With DFT (r2SCAN), we obtain for Nb(Sn) in gray tin (elemental tin) (6.25% Nb) a density of states within about 0.4 eV of the Fermi level of 0.367 states/eV per atom.

Calculations on C15b Laves phase MgCu4Sn with DFT (r2SCAN) yield a density of states within about 0.4 eV of the Fermi level of 0.194 states/eV per atom.

Calculations on Zr(Hf) in HfPd6Al in No. 123 (1 in 4) with hybrid DFT (HSE06) yield a density of states within about 0.4 eV of the Fermi level of 0.234 states/eV per atom.

Calculations on Ti(La)⁰ in BaLaTi2O5 in No. 123 (36-atom cell) with DFT (r2SCAN) yield a density of states within about 0.4 eV of the Fermi level of 0.392 states/eV per atom.

With hybrid DFT (HSE06), we obtain for Vac(W)⁰ (next to 3 Mo, 4 Ta and 7 W) in Ta2W4Mo in No. 166 (28-atom cell) a density of states within about 0.4 eV of the Fermi level of 0.428 states/eV per atom.

With DFT-PBEsol, we obtain for a neutral Mg vacancy (next to 3 Ga and 6 Mg) in BaMg3Ga2 in P-1 (36-atom cell) a density of states within about 0.4 eV of the Fermi level of 0.531 states/eV per atom.

Calculations on Sr2NiPt3Si4 in No. 115 with hybrid DFT (HSE06) yield a density of states within about 0.4 eV of the Fermi level of 0.408 states/eV per atom.

Calculations on Vac(Mg)⁰ in Ca5Mg in No. 123 (24-atom cell) with DFT-PBEsol yield a density of states within about 0.4 eV of the Fermi level of 1.163 states/eV per atom.

Calculations on UAsTe in No. 129 with EV93 yield a density of states within about 0.4 eV of the Fermi level of 1.497 states/eV per atom, a spin polarisation near the Fermi level of 83.42 % and a largest spin moment on one atom of 2.306 μB. Experimentally, UAsTe (UGeTe type, I4/mmm) has an ordered moment of 1.6 μB (for U).

With DFT (r2SCAN), we obtain for A15 Mo3Pt a density of states within about 0.4 eV of the Fermi level of 0.973 states/eV per atom.

Calculations on MoMnFeAl in F-43m with WC yield a density of states within about 0.4 eV of the Fermi level of 0.638 states/eV per atom.

Calculations on Vac(Si)⁰ in PtAl4Si in No. 123 (24-atom cell) with DFT-PBEsol yield a density of states within about 0.4 eV of the Fermi level of 0.311 states/eV per atom.

Calculations on Y3Rh2AgIn3 in No. 189 with DFT (r2SCAN) yield a density of states within about 0.4 eV of the Fermi level of 0.566 states/eV per atom.

Calculations on Zr2Zn3Ga3 in No. 47 with DFT (r2SCAN) yield a density of states within about 0.4 eV of the Fermi level of 0.244 states/eV per atom.

Calculations on Sn2AsTe in No. 164 with hybrid DFT (HSE06) yield a density of states within about 0.4 eV of the Fermi level of 0.396 states/eV per atom.

With DFT (r2SCAN), we obtain for Cl(Se) in rock salt scandium monoselenide in No. 225 (1 in 16) a density of states within about 0.4 eV of the Fermi level of 0.633 states/eV per atom.

With hybrid DFT (HSE06), we obtain for Vac(Ge)⁰ (site 1 of 5) in Sn6Ge5Si in No. 156 (36-atom cell) a density of states within about 0.4 eV of the Fermi level of 0.184 states/eV per atom.

With hybrid DFT (HSE06), we obtain for a neutral Ni-on-Ta antisite in TaNiGe in P-62m (27-atom cell) a density of states within about 0.4 eV of the Fermi level of 0.401 states/eV per atom.

With DFT (r2SCAN), we obtain for MnFe2Pd4Ni5 in P4/mmm a density of states within about 0.4 eV of the Fermi level of 0.604 states/eV per atom, a spin polarisation near the Fermi level of -52.17 % and a largest spin moment on one atom of 3.666 μB.

Calculations on Si(Al) in WAl12 in No. 204 (1 in 24) with TM yield a density of states within about 0.4 eV of the Fermi level of 0.315 states/eV per atom.

Calculations on Hf(Ca) in CaPtAl2 in No. 160 (1 in 8) with vdW-DF-cx yield a density of states within about 0.4 eV of the Fermi level of 0.424 states/eV per atom.

With hybrid DFT (HSE06), we obtain for P(C) (next to 6 Zr) in YZr3C2S2 in No. 156 (1 in 8) a density of states within about 0.4 eV of the Fermi level of 0.252 states/eV per atom.

With optB88-vdW, we obtain for Pb(Ag) in Zr2Ag in No. 139 (1 in 9) a density of states within about 0.4 eV of the Fermi level of 0.838 states/eV per atom.

Calculations on Cu2GeTe3 in Cm with BEEF-vdW yield a density of states within about 0.4 eV of the Fermi level of 0.290 states/eV per atom.